amorphous SiO2 with 4.1 OH per nm², benzotriazole adsorbed, 1.45 nm² cell
functional: transition-state theory on optB88-vdW//r2SCAN+rVV10
remark: not checked against measurements; one patch of a glass that a learned potential made; the slab has a lower form
Arrhenius desorption activation energy of the intact molecule at 250 °C: 1.56 eV
lg(k_des/s⁻¹), molecular desorption, T = 150 °C: 0.2
lg(k_des/s⁻¹), molecular desorption, T = 250 °C: 3.7
lg(k_des/s⁻¹), molecular desorption, T = 350 °C: 6.1
lg(k_des/s⁻¹), molecular desorption, T = 450 °C: 7.8